Crystal, Symmetry, System, Theory, Remark, Electron effective mass [m_0], observed
AlB5P6, Cm, -, GGA-PBE, -, 0.32, -
GdVO4, I41/amd, +1% biaxial strain in the (110) plane, GGA-PBE, -, 1.10, -
NbScPb2O6, P4/mmm, -, r²SCAN, doubtful, 0.47, -
ordered Zr0.25Ti0.75O2, Cm, -3% biaxial strain in the (100) plane, GFN1-xTB (tight binding), doubtful, 2.37, -
GaInBN3, Cm, -, GGA-PBEsol, -, 0.21, -
10H-ZnS, -, +0.8% biaxial strain in the (0001) plane, r²SCAN, -, 0.20, unstrained ZnS (hexagonal (C6v)): electron mass 0.28 m_e (single crystal)
SnBaGe3O9, P-6c2, at 4 GPa, GGA-PBEsol, -, 0.38, -
PdSeO4, C2/c, +1.2% shear strain between [100] and [010], GGA-PBEsol, doubtful, 1.73, -
Zn4MnS5, P3m1, -1.6% biaxial strain in the (11-20) plane, GGA-PBEsol, -, 2.53, -
NbBiPb2O6, Pmm2, -, LDA, -, 0.53, -
33R-SiC, R3m, -, GGA-PBEsol, -, 0.48, "SiC (alpha, wurtzite, P63mc): electron mass 0.6 m_e (300 K)"
AlBN2, P-4m2, +1% biaxial strain in the (100) plane, r²SCAN, -, 0.40, -
ordered W0.5Mo0.5Se0.5Te1.5, P3m1, +0.5% biaxial strain in the (0001) plane, LDA, -, 0.81, -
SnZr2Ba3O9, Cmmm, -, GGA-PBEsol, doubtful, 0.64, -
Sb3AsSe3, R3m, -1.2% uniaxial strain along [1-100], PBE+D3(BJ), doubtful, 1.43, -
Hf2BiKO6, Fm-3m, -, LDA, doubtful, 0.25, -